First-principles data

Calculations on AuRbS<sub>2</sub>O<sub>8</sub> [P-1] with r²SCAN yield a mean electronic relative permittivity of 3.110 and a long-wavelength refractive index (mean over directions) of 1.764.
Calculations on ordered RbCaAs<sub>0.5</sub>Sb<sub>0.5</sub> [P4mm] with PBEsol+D3(BJ) yield a theoretical band gap of 1.66 eV.
With r²SCAN, we obtain for NbHf<sub>2</sub>YO<sub>8</sub> [I-4] (same cell size and shape as ScHf<sub>2</sub>NbO<sub>8</sub>) a theoretical smallest direct gap of 4.010 eV.
With GGA-PBEsol, we obtain for Mg<sub>2</sub>SrK<sub>2</sub>S<sub>4</sub> [C2/m] a static permittivity of 9.6.
Calculations on Sc<sub>2</sub>ZnGeN<sub>4</sub> [Pm] with GGA-PBEsol yield a theoretical band gap of 1.07 eV.
With vdW-DF-cx, we obtain for WSeTe [C2/m] ((100) biaxial strain, ε<sub>∥</sub> = -3%, ε<sub>⊥</sub> = 0) a density of states within about 0.2 eV of the Fermi level of 0.274 states/eV per atom, an energy relative to the unstrained cell of 29.41 meV/atom and a mean in-plane stress, positive in tension of -7.173 GPa.
Calculations on InTlCl<sub>3</sub> [R3] with DFT-LDA (remark: doubtful: it includes the strain energy of another functional's geometry) yield an energy of formation of -1.10 eV per atom.
Calculations on Ti<sub>2</sub>MgC [R-3m] with GGA-PBEsol yield a volume of 15.0 Å³ per atom.
With GGA-PBEsol, we obtain for CuNiLaCa [Amm2] a lowest optical phonon at the zone centre (negative if imaginary) of 85.83 cm⁻¹.
Calculations on Ti3Ir2CoAl3 [P-62m] with GGA-PBEsol (remark: without LO-TO splitting) yield a top optical phonon of 386 cm⁻¹.
With PBE0, we obtain for AgHg2GaSe4 [I-42m] a theoretical smallest direct gap of 1.170 eV.
Calculations on Al<sub>2</sub>GaB<sub>2</sub>As<sub>5</sub> [R3m] with sX-LDA yield a theoretical band gap of 0.69 eV.
With GGA-PBEsol, we obtain for ordered MnS<sub>0.5</sub>Te<sub>0.5</sub> [Pmn2<sub>1</sub>] (P = 1.5 GPa) (remark: without LO-TO splitting) a top optical phonon of 317 cm⁻¹.
Calculations on Ti<sub>5</sub>WC<sub>3</sub>N<sub>3</sub> [P4mm] (same cell size and shape as HfTi<sub>5</sub>C<sub>3</sub>N<sub>3</sub>) with HSE yield a density of states within about 0.4 eV of the Fermi level of 0.260 states/eV per atom.
With r²SCAN, we obtain for ordered Ba<sub>2</sub>Al<sub>0.5</sub>Ga<sub>0.5</sub>Te<sub>4</sub> [Pm] a mean distance from Al to its 4 nearest neighbours of 2.622 Å and a mean distance from Ga to its 4 nearest neighbours of 2.632 Å.
Calculations on Cu<sub>2</sub>RuCa [R3m] with r2SCAN+rVV10 yield a volume of 18.5 Å³ per atom.